Simulation summary

GaB2N2Sb [Fmm2, no. 42] / rev-vdW-DF2 (remark: doubtful: it relaxed to a cell whose proportions differ from the given one's by over 8%) / density of states within about 0.2 eV of the Fermi energy: 0.257 states/eV per atom
Ir5Ni [Amm2], at 2 GPa / r²SCAN / density of states within about 0.2 eV of the Fermi energy: 1.300 states/eV per atom
MnFe6Ge [P-6m2, no. 187], +3.6% strain applied along the [11-20] axis / r²SCAN (remark: doubtful: the cells may differ in a second way, such as a distortion that only some of them made, so their differences needn't come from the stated change) / density of states within about 0.2 eV of the Fermi energy: 0.622 states/eV per atom
Au3Ge [P63/mmc] / PBEsol / density of states within about 0.2 eV of the Fermi energy: 0.315 states/eV per atom
Zr2S3 [C2/m, no. 12] / LDA / density of states within about 0.2 eV of the Fermi energy: 0.485 states/eV per atom
InGeP [Cm, no. 8] / optB86b-vdW / density of states within about 0.2 eV of the Fermi energy: 0.377 states/eV per atom
Nb3Mo3SnGe [R3, no. 146] / optB86b-vdW / density of states within about 0.2 eV of the Fermi energy: 0.414 states/eV per atom
T′-phase La2CuO4, +2.4% [100]/[001] shear strain / SCAN / density of states within about 0.2 eV of the Fermi energy: 0.106 states/eV per atom
Hf2ReS3Se3 [Cm] / HSEsol / density of states within about 0.2 eV of the Fermi energy: 0.106 states/eV per atom
HfTaNb2W4 [C2/m, no. 12] / r²SCAN / density of states within about 0.2 eV of the Fermi energy: 0.920 states/eV per atom
Zr3CrAl2C2 [P3m1, no. 156] / r²SCAN / density of states within about 0.2 eV of the Fermi energy: 0.449 states/eV per atom / maximum local spin moment: 0.000 Bohr magnetons
Ag2MoBr6 [R-3, no. 148], uniaxial strain ∥ [11-20]: +1%, transverse dimensions constant / rev-vdW-DF2 / density of states within about 0.2 eV of the Fermi energy: 0.524 states/eV per atom / spin polarization near the Fermi level: 99.87 % / maximum local spin moment: 1.774 Bohr magnetons / strain energy: 0.237 meV per atom / longitudinal stress in uniaxial tension (+) or compression (−): 0.406 GPa
Ta5VCr2 [I4/mmm, no. 139] / AM05 / density of states within about 0.2 eV of the Fermi energy: 1.338 states/eV per atom
Zr6N [P-31m, no. 162], -1% strain applied along the [11-20] axis / r²SCAN / density of states within about 0.2 eV of the Fermi energy: 0.781 states/eV per atom / strain energy: 1.100 meV per atom / longitudinal stress in uniaxial tension (+) or compression (−): -1.571 GPa
Zr6AuBi2 [P-62m] / r2SCAN-L / density of states within about 0.2 eV of the Fermi energy: 0.673 states/eV per atom
Y3Pd2In3 [P-62m, no. 189] / HSE06 / density of states within about 0.2 eV of the Fermi energy: 0.499 states/eV per atom
Sc3Se2S2 [C2/m, no. 12], -1% strain applied along the [010] axis / PBEsol / density of states within about 0.2 eV of the Fermi energy: 0.449 states/eV per atom / strain energy: 0.751 meV per atom / longitudinal stress in uniaxial tension (+) or compression (−): -1.030 GPa
V7Mo2 [C2/m, no. 12] / MS0 / density of states within about 0.2 eV of the Fermi energy: 1.381 states/eV per atom
cubic perovskite BaFeO3, -1.2% strain applied along the [001] axis / TM / density of states within about 0.2 eV of the Fermi energy: 0.230 states/eV per atom / spin polarization near the Fermi level: -18.94 % / maximum local spin moment: 2.927 Bohr magnetons / strain energy: 1.205 meV per atom / longitudinal stress in uniaxial tension (+) or compression (−): -2.563 GPa
BeSn2ZnTe4 [C2/m], -3% biaxial strain in the (001) plane, other dimensions held / MS0 / density of states within about 0.2 eV of the Fermi energy: 0.287 states/eV per atom
Ti3Co5 [P4/mmm, no. 123] / LDA / density of states within about 0.2 eV of the Fermi energy: 1.554 states/eV per atom / spin polarization near the Fermi level: -55.80 % / maximum local spin moment: 1.214 Bohr magnetons
Ru2Co5 [R-3m, no. 166] / r²SCAN / density of states within about 0.2 eV of the Fermi energy: 0.932 states/eV per atom / spin polarization near the Fermi level: -43.66 % / maximum local spin moment: 1.981 Bohr magnetons
NbZrSTe3 [P3m1, no. 156], in the NbPtSTe3 lattice / LDA / density of states within about 0.2 eV of the Fermi energy: 0.768 states/eV per atom
PbP [R-3m, no. 166] / LDA / density of states within about 0.2 eV of the Fermi energy: 0.291 states/eV per atom / mean Fermi velocity ⟨v_F⟩: 6.877 10⁵ m/s